compound  space group  case  theory  result
Rh5As4P  No. 26  -  r2SCAN+rVV10  ΔHf -0.56 eV/atom
Fe2AlSi4  Fmm2  -  DFT-r2SCAN  ΔHf 0.05 eV/atom
Na3Os2Sb5  P1  -  DFT-r2SCAN  ρ 6.80 g/cm^3; E_hull (compound itself excluded from the hull) 189 meV per atom; E_coh 3.32 eV/atom
Mg3Co2  P4132  double counting: fixed, bands: pbesol, kelvin: 600  PBEsol+DMFT at 600 K with a fixed double counting, paramagnetic  paramagnetic DMFT band gap 0.0 eV; effective mass enhancement from dynamical mean-field theory 1.94; electronic specific heat coefficient γ per formula unit from dynamical mean-field theory 37.9 mJ/(mol K²); max. long-lived local moment mz (DMFT, PM phase) 0.61 μ_B; largest DMFT instantaneous local moment m_inst along the spin quantisation axis 1.46 μ_B